1. Pr₂CoSi (R3m): r2SCAN+rVV10 (remark: 4f moments left out; the magnetic order is undecided) net spin moment 0.14 μB per atom
2. Tl₄HfS₄ (P2₁/c): DFT-HSE06 calculated bandgap 2.86 eV
3. Mn₇(As₃O₆)₂(OH)₈ (R-3): r2SCAN+U+rVV10 E_exf per unit area 11.9 meV Å⁻²
4. Hg₂WMoO₈ (Pc): DFT-r2SCAN E_f -1.63 eV per atom
5. Ba2HgO3 (Immm): DFT-r2SCAN modulus of rigidity 23 GPa, E 62 GPa
6. Ni₃N (Cmmm): DFT-r2SCAN E_f 0.09 eV per atom; vs experiment: Ni3N (P6322): formation enthalpy 0.81 kJ/mol, or 0.0021 eV/atom (298 K)
7. Cu₂BeSiTe₄ (Pc): DFT-HSE06 calculated minimum direct band gap 1.63 eV
8. ZnScZr₂N₂ (P6₃/mmc): DFT-r2SCAN density ρ 6.07 g/cm3, ΔE vs. competing phases 133 meV/atom, cohesion energy 5.81 eV per atom, D(E_F) 0.41 per eV per atom
9. Mg₂Te₃O₈ (C2/c): r2SCAN, of the electrons alone, at long wavelengths Δn 0.258, refraction index 1.921
10. Sb2O5 (C2/c): DFT-r2SCAN density ρ 6.63 g/cm3, cohesion energy 4.13 eV per atom; vs experiment: density 6.7 g/cm³, cohesive energy 4.2 eV per atom
11. Ni₂Cu₄InSb (P-4m2): r2SCAN+rVV10 E_f 0.00 eV per atom
12. H₂Si₂O₃ (R-3): r2SCAN+D4 K_0 12 GPa